| Compound | Space group | Method | Remark | Formation energy referenced to the I4/mmm phases of Ni<sub>2</sub>AuZn and Ni<sub>2</sub>InZn [meV/atom] |
|---|---|---|---|---|
| Ni<sub>8</sub>In<sub>3</sub>AuZn<sub>4</sub> | Immm, orthorhombic | r2SCAN meta-GGA | doubtful: the cell and its end members may not have kept one structure | 0.880 |